First-principles data

Calculations on H₂* → 2 H* on Al-terminated RuAl(100) at 5.6 I nm⁻² precoverage (in-plane cell area 1.07 nm²) with r2SCAN+rVV10//rev-vdW-DF2 (remark: the same calculation in rev-vdW-DF2 missed its lab check on clean surfaces' barriers) yield a transition-state energy relative to the separately adsorbed products of 1.50 eV, an apparent activation barrier, referenced to the gas-phase reactant of 0.83 eV and a difference in gas-referenced transition-state energy between the covered and clean surfaces (covered − clean) of 0.03 eV.
With r2SCAN, we obtain for a Zn atom (bonded to 4 O; 3.67 Å from the defect) at an O vacancy (charge 0; the missing O was bonded to 3 In; nearest metals In at 1.7 Å, In at 1.9 Å, In at 2.0 Å, In at 3.6 Å and Zn at 3.7 Å) in amorphous In-Ga-Zn oxide (In:Ga:Zn = 3:1:1) (remark: such values missed their lab check; a learned potential made the glass) a ⁶⁷Zn quadrupole coupling C_Q (eQV_zz/h) of 27.6 MHz and an asymmetry parameter η of the electric field gradient tensor of 0.45.
With r2SCAN, we obtain for SrF₂ (space group Fm3̄m) (cubic fluorite phase, [111] tensile loading, zero lateral and shear stresses) a length of the most stretched Sr–F bond at 0% tensile strain of 2.507 Å, a length of the most stretched Sr–F bond at 1% tensile strain of 2.524 Å, a length of the most stretched Sr–F bond at 2.5% tensile strain of 2.552 Å, a length of the most stretched Sr–F bond at 5% tensile strain of 2.604 Å, a length of the most stretched Sr–F bond at 7.5% tensile strain of 2.663 Å and a length of the most stretched Sr–F bond at 10% tensile strain of 2.727 Å.
Calculations on the reaction OH* + NH3 → NH2* + H2O (surface group's replacement) on hydroxylated anatase TiO₂(001) surface with a terminal OH density of 4.7 nm⁻² (A = 1.28 nm² per surface cell) with r2SCAN+rVV10 yield a zero-point vibrational contribution to the activation energy out of the adsorbed precursor state of -0.08 eV, a ΔE_ZPE of the TS with respect to the separated reactants of 0.06 eV, a change in zero-point energy on adsorption, before reaction of 0.13 eV and a change in zero-point energy from the separated reactants to the separated products of -0.04 eV.